DFT results

Within DFT (r2SCAN), monoclinic Hg3Zn2CdSe3Te3 (Cm, #8) is found to have a ΔH_f of -0.4 eV per atom.
tetragonal BaNb7O9 (P4/mmm, #123) was studied in hybrid DFT (HSE06), where its ΔH_f equals -2.4 eV per atom.
Within mBEEF, orthorhombic ordered Hf0.5ZrTi0.5N (Amm2, #38) is found to have a ΔH_f of -1.3 eV per atom.
orthorhombic V3GaC (Cmcm, #63) was studied in optB88-vdW (remark: doubtful: it includes the strain energy of another functional's geometry), where its ΔH_f equals -0.4 eV per atom.
Within SevenNet-l3i5 (machine-learned potential), rhombohedral SnPTe3 (R-3, #148) (remark: doubtful: it includes the strain energy of another functional's geometry) is found to have a ΔH_f of 0.1 eV per atom.
Within r2SCAN-L, tetragonal CoFeAl (I4mm, #107) (remark: doubtful: it includes the strain energy of another functional's geometry) is found to have a ΔH_f of -0.3 eV per atom.
Bi2SSe2 (R3m) was studied in SevenNet-l3i5+D3(BJ) (machine-learned potential), where its ΔH_f equals -0.4 eV per atom.
Within vdW-DF3-opt1, orthorhombic ordered GeS0.2Te0.8 (Imm2, #44) (remark: doubtful: it includes the strain energy of another functional's geometry) is found to have a ΔH_f of -0.1 eV per atom.
Within DFT (PBEsol), orthorhombic Zr2IrAu (Pmc21, #26) is found to have a ΔH_f of -0.7 eV per atom.
Within SOGGA, cubic manganese(II) hexafluorotitanate (Fm-3m, #225) is found to have a ΔH_f of -3.0 eV per atom.
trigonal TiSn3S7Te (P3m1, #156) was studied in rev-vdW-DF2, where its ΔH_f equals -0.6 eV per atom.
tetragonal Ir2Ni3 (I4/mmm, #139) was studied in PET-OMat-S (machine-learned potential), where its ΔH_f equals 0.1 eV per atom.
Within MS2, trigonal V2Cu (P-3m1, #164) (remark: doubtful: it includes the strain energy of another functional's geometry) is found to have a ΔH_f of 0.2 eV per atom.
orthorhombic Hf3MoC3N (Amm2, #38) was studied in hybrid DFT (HSE06) (remark: doubtful: it includes the strain energy of another functional's geometry), where its ΔH_f equals -1.0 eV per atom.
orthorhombic TiInSn (Cmcm, #63) was studied in DFT (r2SCAN), where its ΔH_f equals -0.2 eV per atom.
Within DFT (r2SCAN), Nb2MoSe4Te2 (P3m1) (remark: doubtful: it includes the strain energy of another functional's geometry) is found to have a ΔH_f of -0.8 eV per atom.
monoclinic Sr4BiSbBr2 (P21/m, #11) was studied in DFT (r2SCAN), where its ΔH_f equals -1.7 eV per atom.
tetragonal LiMgBN2 (I-4m2, #119) was studied in PET-OMAD-S (machine-learned potential), where its ΔH_f equals -1.0 eV per atom.
Within hybrid DFT (HSE06), orthorhombic AuAlO2 (Pna21, #33) is found to have a ΔH_f of -1.8 eV per atom.
YScN2 (C2) was studied in DFT (PBEsol), where its ΔH_f equals -1.9 eV per atom.
Within optB88-vdW, PdPtCu2O4 (P2/m) (remark: doubtful: it includes the strain energy of another functional's geometry) is found to have a ΔH_f of -0.6 eV per atom.
trigonal Pt2ZnGe2 (P-3m1, #164) was studied in DFT (r2SCAN), where its ΔH_f equals -0.3 eV per atom.
Within hybrid DFT (HSE06), monoclinic La3Ru2Zn4 (C2/m, #12) is found to have a ΔH_f of -0.3 eV per atom.
Within MACE-MPA-0 (machine-learned potential), tetragonal Rb3OsO4 (I4/mmm, #139) is found to have a ΔH_f of -1.5 eV per atom.
Within DFT (r2SCAN), L12 AgCu3 (Pm-3m, #221) is found to have a ΔH_f of 0.1 eV per atom.
triclinic C14H18Br2I2N2 (P-1, #2) was studied in hybrid DFT (HSE06) (remark: doubtful: it includes the strain energy of another functional's geometry), where its ΔH_f equals -0.1 eV per atom.
Within MACE-MPA-0 (machine-learned potential), monoclinic Nb2Mo2Cr6CoNi (P2/m, #10) is found to have a ΔH_f of 0.0 eV per atom.
Within MACE-MPA-0 (machine-learned potential), Ag12Sn2BiP (I4/mmm) is found to have a ΔH_f of 0.1 eV per atom.
tetragonal K2HfClBr5 (I4mm, #107) was studied in DFT (r2SCAN), where its ΔH_f equals -2.0 eV per atom.
orthorhombic Ni2CuIn5 (Imm2, #44) was studied in DFT-LDA, where its ΔH_f equals 0.0 eV per atom.
tetragonal ScMnGa (P4/nmm, #129) was studied in hybrid DFT (HSE06) (remark: doubtful: it includes the strain energy of another functional's geometry), where its ΔH_f equals -0.3 eV per atom.
NaFeAs2O6 (R3) was studied in DFT (r2SCAN) (remark: not the ground state), where its ΔH_f equals -1.5 eV per atom.